Calculated properties

When a two-dimensional crystal of Sn3GeC4 is calculated with SCAN (remark: doubtful: it includes the strain energy of another functional's geometry), the ΔE_mix vs. isostructural 2D GeC and 2D SnC is 36.04 meV per atom.

When a two-dimensional crystal of SnGeC2 is calculated with PET-OMat-S (machine-learned potential) (remark: doubtful: the cell and its end members may not have kept one structure), the ΔE_mix vs. isostructural 2D GeC and 2D SnC is 47.40 meV per atom.